The reaction Ru(chd)(CO)3 → Ru(CO)3* + chd* (Ru(chd)(CO)3 = tricarbonyl(1,3-cyclohexadiene)ruthenium) on bare Mo(110) slab (surface cell area 1.12 nm², p = 10 Pa) was studied in transition-state theory on optB88-vdW//r2SCAN+rVV10 (remark: r2SCAN+rVV10 missed its lab check on sticking probabilities; from a constrained structure, not a true saddle; with estimated vibrations), where its Arrhenius activation energy at 250 °C, relative to the adsorbed state equals 0.95 eV, its base-10 logarithm of the unimolecular rate constant from the adsorbed state in s⁻¹ at 250 °C equals 4.0, its common logarithm of the rate coefficient for the reverse process (per second) at 250 °C equals -0.4 and its log10 of the reactive sticking coefficient at 250 °C equals 0.0.
Within transition-state theory on ωB97M-V//r2SCAN+rVV10, the reaction O-H* + Mo(NMe2)4 → O-Mo(NMe2)3* + HNMe2 (Mo(NMe2)4 = tetrakis(dimethylamido)molybdenum) on a-Al2O3 with a surface OH coverage of 7.2 per nm² (surface cell area 1.11 nm², p = 10 Pa) (remark: r2SCAN+rVV10 missed its lab check on sticking probabilities; a lower path may exist; a lower, reacted state exists; a structure isn't fully relaxed; one patch of a glass that a learned potential made; the slab has a lower form) is found to have an Arrhenius activation energy at 250 °C, relative to the adsorbed state of 0.34 eV, a base-10 logarithm of the unimolecular rate constant from the adsorbed state in s⁻¹ at 250 °C of 9.4, a common logarithm of the rate coefficient for the reverse process (per second) at 250 °C of 10.2 and a log10 of the reactive sticking coefficient at 250 °C of 0.0.
The reaction O-H* + Ru(dmbd)(CO)3 → O-Ru(CO)3(dmbd·H)* (Ru(dmbd)(CO)3 = tricarbonyl(2,3-dimethylbutadiene)ruthenium) on methyl-terminated amorphous SiO2 with residual OH (2.8 Si-CH3 and 1.4 OH per nm²), a model of SiOCH (surface cell area 1.45 nm², p = 10 Pa) was studied in transition-state theory on HSE06-D3(BJ)//r2SCAN+rVV10 (remark: r2SCAN+rVV10 missed its lab check on sticking probabilities; a lower path may exist; one patch of a glass that a learned potential made; the slab may have a lower form), where its Arrhenius activation energy at 250 °C, relative to the adsorbed state equals 1.20 eV, its base-10 logarithm of the unimolecular rate constant from the adsorbed state in s⁻¹ at 250 °C equals 0.5, its common logarithm of the rate coefficient for the reverse process (per second) at 250 °C equals 2.2 and its lg(r_f / s⁻¹) per site, reverse reaction excluded, T = 250 °C equals -7.7.
The reaction N-H* + Hf(MeCp)2Me(OMe) → N-Hf(MeCp)2(OMe)* + CH4 (Hf(MeCp)2Me(OMe) = methoxo(methyl)bis(methylcyclopentadienyl)hafnium) at a full inhibitor layer of butanal (bound by butanal → C4H8O*; 0.9 per nm²) on amorphous Si3N4 with 4.3×10¹⁴ cm⁻² NH2 and 4.3×10¹⁴ cm⁻² NH (surface cell area 1.16 nm², p = 10 Pa) was studied in transition-state theory on r2SCAN+rVV10 (remark: not checked against measurements; its edge-sharing tetrahedra may be unusually reactive; one patch of a glass that a learned potential made; the slab has a lower form; with estimated vibrations), where its Arrhenius activation energy at 250 °C, relative to the adsorbed state equals 0.95 eV, its log10 of the prefactor of the reaction from the adsorbed state in s⁻¹ at 250 °C equals 10.9, its base-10 logarithm of the unimolecular rate constant from the adsorbed state in s⁻¹ at 250 °C equals 1.7, its common logarithm of the rate coefficient for the reverse process (per second) at 250 °C equals -3.7 and its log10 of the reactive sticking coefficient at 250 °C equals -7.8.